DFT results

## ZnCu2GeTe4 (space group I-42m), Au_Zn, site fraction 1/4
optB86b-vdW results
computed energy separation between the highest filled and lowest empty states: 0.000 eV

## magnesium lead oxide (MgPbO3) (space group R3c), Ag_Mg, Ag doping level: 25%
hybrid DFT (HSE06) results
computed energy separation between the highest filled and lowest empty states: 0.000 eV
total magnetization of the cell: 1.074 μ_B
maximum atom-resolved spin moment: 0.487 μ_B

## GeSi3 (space group P2/m), B_Si (next to 4 Si), site fraction 1/24
GFN1-xTB (tight binding) results
computed energy separation between the highest filled and lowest empty states: 0.000 eV

## HgCdSeTe (space group Pmm2), Br_Te, Br doping level: 25%
DFT-LDA results
computed energy separation between the highest filled and lowest empty states: 0.000 eV

## W4S3Se2Te3 (space group Pm)
vdW-DF-C09 results
computed energy separation between the highest filled and lowest empty states: 0.000 eV

## SnPbSSe (space group R3m), Se_Sn⁰, 28-atom simulation cell
DFT-LDA results
computed energy separation between the highest filled and lowest empty states: 0.186 eV

## SiSn (space group P3m1), V_Sn⁰ (site 1 of 3), 24-atom simulation cell
r2SCANh results
remark: doubtful: the moment doesn't fit the electron count, so bands are partly filled on this k-mesh
computed energy separation between the highest filled and lowest empty states: 0.000 eV
total magnetization of the cell: 1 μ_B
maximum atom-resolved spin moment: 0.187 μ_B

## SnHfSi2O8 (space group I-4m2), V_O⁰ (2-fold site), 36-atom simulation cell
HSE06@PBE results
computed energy separation between the highest filled and lowest empty states: 1.901 eV